First-principles data

DFT (r2SCAN) predicts that Y12PdBi6Se5 (C2/m) has a ρ of 7.04 g cm⁻³, an E_hull (compound itself excluded from the hull) of 50 meV/atom, an atomization energy per atom of 4.77 eV/atom and a D(EF) of 0.39 per eV per atom.